Computed values

| Compound | Symmetry | measured | Method | Remark | Formation energy per atom [eV per atom] |
|---|---|---|---|---|---|
| Na$_{5}$HBr$_{3}$F | Cm | - | r²SCAN | - | -1.70 |
| Rb4SeTe | R-3m | - | r²SCAN | - | -1.23 |
| HfSn$_{2}$ | Cmcm | - | r²SCAN | - | -0.21 |
| Fr$_{2}$NbOF$_{5}$ | I4mm | - | r²SCAN | - | -3.22 |
| AlRuGa | Pmmm | - | HSE | - | -0.55 |
| Hf3Ti3MoW2Cu3 | Imm2 | - | AM05 | doubtful: it includes the strain energy of another functional's geometry | -0.01 |
| MgZr2Rh3 | P4/mmm | - | OFR2 | doubtful: it includes the strain energy of another functional's geometry | -0.75 |
| YAlO$_{2}$S | P4mm | - | DFT-LDA | - | -3.11 |
| Zr$_{2}$Ta$_{2}$Au | I4/mmm | - | TM | doubtful: it includes the strain energy of another functional's geometry | -0.19 |
| Mn2NiAl3 | P4/mmm | - | MACE-MPA-0 (machine-learned potential) | - | -0.42 |
| Ti$_{4}$BN$_{3}$ | R$\bar{3}$m | - | HSE | doubtful: it includes the strain energy of another functional's geometry | -1.53 |
| HfTa$_{2}$Mo | P4/mmm | - | N12 | - | -0.03 |
| FeCuN | P4/nmm | - | HSE | doubtful | 0.16 |
| PbSeS | Ima2 | - | GGA-PBEsol | - | -0.32 |
| MgAu2SnTe4 | I-4 | - | r²SCAN | - | -0.32 |
| NaLaIn2Cl6 | R3 | - | HSE | - | -1.77 |
| MgScZr | P4/nmm | - | r²SCAN | - | -0.04 |
| HfNbSe4 | P2/m | - | r²SCAN | doubtful: it includes the strain energy of another functional's geometry | -1.22 |
| LaGeS | P4/nmm | - | HSE | - | -1.50 |
| Sc$_{2}$YAl$_{2}$N$_{5}$ | R3m | - | GGA-PBEsol | - | -1.59 |
| YAgP | P$\bar{6}$m2 | - | SevenNet-0 (machine-learned potential) | - | -0.78 |
| Sc$_{3}$GaAlN$_{5}$ | I4mm | - | MS-B86bl | - | -1.22 |
| SnPt$_{2}$SSe$_{5}$ | P3m1 | - | r²SCAN | doubtful: it includes the strain energy of another functional's geometry | -0.43 |
| Nb$_{4}$CN$_{3}$ | Amm2 | - | DFT-LDA | - | -1.27 |
| Li$_{2}$LaGaO$_{4}$ | I$\bar{4}$2m | - | HSE | - | -2.55 |
| Hg$_{8}$S$_{6}$SeTe | R3m | - | PET-OMat-S (machine-learned potential) | - | -0.12 |
| calcite CaCO3 | R-3c | formation enthalpy = -1206.9 kJ/mol (calcite, 298 K) | MACE-MPA-0 (machine-learned potential) | - | -2.46 |
| BiSb$_{3}$S$_{4}$O$_{4}$ | Amm2 | - | GGA-PBEsol | - | -0.78 |
| In4AsPSb2 | I-4 | - | r²SCAN | - | -0.30 |
| Cu$_{2}$CdGeSe$_{3}$Te | Cm | - | LAK | doubtful: it includes the strain energy of another functional's geometry | -0.39 |
| In3Ga2Al2P7 | R3m | - | DFT-LDA | doubtful: it includes the strain energy of another functional's geometry | -0.34 |
| NaScCdF6 | P3 | - | RPA@r2SCAN | - | -3.28 |